Computed values

## hydroxylated (-111) face of monoclinic-phase HfO2 with singly coordinated OH at 2.3 nm⁻² and bridging OH at 2.3 nm⁻², band of the antisymmetric deformation of CH3 bonded to C (2 modes per cell) at the reacting site after the step O-H* + Ru(EtCp)(dmpd) → O-Ru(EtCp)* + Hdmpd (dmpd = 2,4-dimethylpentadienyl), 1.3 nm² cell
r²SCAN+rVV10 results
remark: such values missed their lab check in r2SCAN+rVV10; the product may have lower forms
harmonic wavenumber of the lowest mode in the band: 1487 cm-1
max. harmonic freq. in the band: 1494 cm-1